Simulation summary

crystal; space group; method; K0 [GPa]
Na4Ga3Ge3O12BH4; P-43n; r2SCAN; 53
InAu4Sr2Si3; P-4m2; r2SCAN; 87
AgMg5Y4; C2/m; r2SCAN; 46
LaAg2Au2; I4/mmm; r2SCAN; 91
FeH6P3O12; R-3c; r2SCAN+U; 40
Y3CBi; Cmmm; r2SCAN; 71
C4H6O7Sr; P21; r2SCAN+rVV10; 28
GaZnCuIr; I-4m2; r2SCAN; 185
NaBa3NbO6; R-3c; r2SCAN; 92
GaNi3Sc4; R-3m; r2SCAN; 109
Co2(AsO4)Cl; P21/m; r2SCAN+U; 87
MnAgLa2Se5; Cmcm; r2SCAN; 66
Al9Y2Sr; R-3m; r2SCAN; 74
Ga5Ir2Ba; Immm; r2SCAN; 46
Ta2InSe2S2; Imm2; r2SCAN; 49
ZnInSnS4; Imma; r2SCAN; 72
Y2HfRh3; P-3m1; r2SCAN; 136
ZnBaOSe; Cmcm; r2SCAN; 59
SnNi2Se3; P-3m1; r2SCAN; 61
Al3PdLa3Si2; P-62m; r2SCAN; 77
Li6Zr2O7; C2/c; r2SCAN; 117
Li2TlGaSe4; I-4; r2SCAN+rVV10; 37
divanadium phosphide; Pnma; r2SCAN; 219
Nb4TaB6; Cmmm; r2SCAN; 284
chalcopyrite silver aluminium telluride; -; r2SCAN+rVV10; 50
AlGa3Ca2; Cm; r2SCAN; 56
Pd4FeV; P4/mmm; r2SCAN; 173
CoNi2; C2/c; r2SCAN; 220
Pt2YCa; Pmn21; r2SCAN; 86
CrTaTi; Imma; r2SCAN; 132
Nb2ZrSi2; P4/mbm; r2SCAN; 180
Al8Ni4Ca; I4/mmm; r2SCAN; 126